crystal  method  remark  result
amorphous Ca$_{2}$Y$_{2}$O$_{5}$–4H-SiC interface  r²SCAN with hybrid band edges  a learned potential made the glass  valence-edge offset (hole barrier) 2.328 eV
Ta$_{2}$O$_{5}$(100) deposited on Zn$_{2}$PN$_{3}$(100)  r²SCAN+rVV10  -  ideal work of separation 1.94 J m-2; closest atomic contact across the interface 2.01 Å; interface dipole 1.34 eV